First-principles data

compound	case	functional	remark	result
amorphous HfO<sub>2</sub> with 6.7 OH/nm²	reaction O-H* + Hf(NEtMe)4 → O-Hf(NEtMe)3* + HNEtMe (Hf(NEtMe)4 = tetrakis(ethylmethylamido)hafnium) at a full inhibitor layer of ethanol (bound by EtOH + OH* → C2H5O* + H2O; 5.9 per nm²), lateral cell area 1.19 nm², under 10 Pa of gas	transition-state theory on r²SCAN+rVV10	not checked against measurements; a lower path may exist; crowded by its periodic images; from a constrained structure, not a true saddle; one patch of a glass that a learned potential made; with estimated vibrations	lg(A/s⁻¹) for the forward reaction of the adsorbed reactant, T = 250 °C 9.4; log k (base 10, k in s⁻¹) for the surface reaction from the adsorbed state at 250 °C -40.1
clean (110) facet of W	reaction [C4H9S]* + Si2Cl6 → Cl* + [C4H9S]Si(SiCl3)Cl2 at a full inhibitor layer of butanethiol (bound by BuSH → C4H9S* + ½ H2; 6.1 per nm²), less one molecule per cell,, lateral cell area 1.48 nm², under 10 Pa of gas	transition-state theory on r²SCAN+rVV10	not checked against measurements; from a constrained structure, not a true saddle; the reference layer relaxed to a lower form; the top may be a constrained point on the way into the layer; with estimated vibrations	lg(r<sub>net</sub> / s⁻¹) per site, competing pathways excluded, T = 250 °C -14.0; lg(r<sub>net</sub> / s⁻¹) per site, competing pathways excluded, T = 400 °C -11.1; lg(r<sub>net</sub> / s⁻¹) per site, competing pathways excluded, T = 550 °C -9.2
clean TiN (100) facet	MoO2Cl2 adsorbed on a full inhibitor layer of 1,3-diisopropylimidazol-2-ylidene (bound by IiPr → C9H15N2* + ½ H2; 1.7 per nm²), 1.78 nm² periodic slab model	transition-state theory on optB88-vdW//r²SCAN+rVV10	not checked against measurements; its electronic state is in doubt; with estimated vibrations	Arrhenius activation energy of molecular desorption at 400 °C 3.55 eV; log10 of the first-order rate constant for molecular desorption in s⁻¹ at 250 °C -15.1; log10 of the first-order rate constant for molecular desorption in s⁻¹ at 400 °C -7.5; log10 of the first-order rate constant for molecular desorption in s⁻¹ at 550 °C -2.6
bare Mo(110)	reaction MoO2Cl2 → MoOCl2* + O* at a full inhibitor layer of 1-octanethiol (bound by OctSH → C8H17S* + ½ H2; 5.9 per nm²), less one molecule per cell,, 1.54 nm² cell	rev-vdW-DF2//r²SCAN+rVV10	not checked against measurements; its electronic state is in doubt; the inhibitors move aside, over an unknown barrier; the reference layer relaxed to a lower form; the top may be a constrained point on the way into the layer	transition-state energy relative to the separated reactants 0.07 eV; shift of the transition-state energy by the inhibitor, inhibited less uninhibited surface, each at its best site 4.72 eV